1. β-Si₃N₄(0001) with 6.0 surface NH₂ and 6.0 surface NH species per square nanometre, reaction Ru(dmbd)(CO)3 → Ru(dmbd)(CO)2* + CO (neutral ligand's displacement; dmbd = 2,3-dimethylbutadiene), periodic surface cell, 1.50 nm²: r²SCAN+rVV10 Ru-N internuclear distance across the new bond in the optimized product structure 2.30 Å
2. AlN(0001), with NH2 on three in four of the top Al atoms and NH3 on the rest, reaction RuCpEt(CO)2 → Ru(C5H5)Et(CO)* + CO (RuCpEt(CO)2 = dicarbonyl(cyclopentadienyl)(ethyl)ruthenium), 1.00 nm² cell: r²SCAN+rVV10 (remark: the polar slab has an unscreened field) length of the Ru-N bond created by the reaction, measured in the product 2.44 Å